We ran transition-state theory on rev-vdW-DF2//r²SCAN+rVV10 (no better than guessing on published processes) on the initial uptake of MoCl5 after the inhibitor aniline (100 Pa; a full layer wherever it stays) on clean Mo(110) vs. a-Si3N4 bearing 4.3 NH2/nm² and 4.3 NH/nm² (precursor at 10 Pa) (remark: this method missed its lab check on sticking probabilities; first steps on ideal surfaces, not a film's selectivity; one patch of a glass that a learned potential made; the limits are for a further step that takes 1 s or no time; the slab has a lower form; this approach missed its lab check on selectivity; uptake on Si3N4 may be too high) and found that its lower estimate of log10 of the relative uptake rate, Mo(110) vs. Si3N4, at T = 250 °C is -2.9, its lower estimate of log10 of the relative uptake rate, Mo(110) vs. Si3N4, at T = 550 °C is -3.2, its upper limit of the log10 uptake-rate ratio Mo(110)/Si3N4 at 250 °C is 0.0 and its upper limit of the log10 uptake-rate ratio Mo(110)/Si3N4 at 550 °C is -2.2.